Formula & Symmetry & Functional & Remark & Excess enthalpy over a mechanical mixture of P6322 SiO2 and P6322 GeO2 [meV per atom] \\
\hline
Si3GeO8 & P3 & MACE-MPA-0+D3(BJ) (machine-learned potential) & doubtful: the cell and its end members may not have kept one structure & 4.459 \\
SiGe3O8 & P3 & MACE-MPA-0 (machine-learned potential) & doubtful: the cell and its end members may not have kept one structure & 4.003 \\
SiGeO4 & P63 & r2SCAN+rVV10 & doubtful: it includes the strain energy of another functional's geometry & 13.02 \\